Simulation summary

Q: What does PBEsol give for the band of the O-H stretch of OH bonded to Hf (the lower in wavenumber of 2 such; one mode per cell) at the reacting site after the step Hf-O-H* + SiMe3(NMe2) → Hf-O-SiMe3* + HNMe2 (earlier: HfCl4 binds at O-H and loses Cl as HCl, then H2O replaces the grafted group's Cl with OH, releasing HCl (three times)) on SiO2(101) (α-cristobalite, 4.9 single silanols/nm²) (computational cell 1.6 nm² in area) (remark: not checked against measurements; another conformer than in r2SCAN+rVV10; a dipole slope is far from the other methods'; the product may have lower forms)?
A: The surface-normal component of the infrared intensity per cell is 17 km/mol.

Task: estimate the PBEsol result for the band of the C-C stretch of CH3 bonded to C (mixed with the wag of CH2 bonded to C and Si; one mode per cell) at the reacting site after the step Si-H* + Si(nPr)(OMe)3 → Si-Si(nPr)(OMe)2* + MeOH on H-terminated Si(100)-(2×1) (one H per dimer atom) (computational cell 1.2 nm² in area) (remark: not checked against measurements; the product may have lower forms).
Answer: surface-normal component of the infrared intensity per cell 0.3 km/mol

Task: estimate the rev-vdW-DF2 result for the band of the symmetric N-H stretch of weakly hydrogen-bonded NH2 bonded to Si (3 modes per cell) at the reacting site before the step N-H* + Ru(EtCp)(dmpd) → N-Ru(EtCp)* + Hdmpd (dmpd = 2,4-dimethylpentadienyl) on β-Si3N4(0001) functionalized with NH2 at 6.0/nm² and NH at 6.0/nm² (computational cell 1.5 nm² in area) (remark: not checked against measurements).
Answer: surface-normal component of the infrared intensity per cell 0.0 km/mol

Task: estimate the PBEsol result for the band of the Hf-O stretch of O bonded to Hf and two Zn (mixed with the symmetric Zn-O stretch of O bonded to Hf and two Zn; one mode per cell) at the reacting site before the step O-HfCl3* + H2O → O-HfCl2(OH)* + HCl (earlier: HfCl4 binds at O-H and loses Cl as HCl) on amorphous InGaZnO4 with 6.9 OH/nm² (computational cell 1.2 nm² in area) (remark: not checked against measurements; one small patch, and a learned potential made the glass; other bonds also changed, which the equation doesn't show; rough, from few k-points).
Answer: IIR per cell (in-plane, x + y) 66 km/mol

Q: What does r2SCAN+rVV10 give for the band of the Pt-C stretch of CH3 bonded to Pt (one mode per cell) at the reacting site after the step Pt(MeCp)Me3 → Pt(MeCp)Me2* + Me* on Ru(0001)-(2×2)-O (hcp hollow, 1/4 ML) (computational cell 1.0 nm² in area) (remark: not checked against measurements; the product may have lower forms)?
A: The surface-normal component of the infrared intensity per cell is 0.8 km/mol.